DFT results

Ga-Zn-O in the amorphous phase (Ga:Zn at. ratio 1:5), defects: none by HSE06 ΔSCF on r2SCAN geometries (remark: such values missed their lab check; a learned potential made the glass) -> change in the mean binding-energy difference O 1s less Zn 2p (relative to crystalline ZnO, highest of 7 quenched samples) -0.12 eV, scatter (1σ) of the change in the mean binding-energy difference O 1s less Zn 2p (over 7 quenched samples) 0.1 eV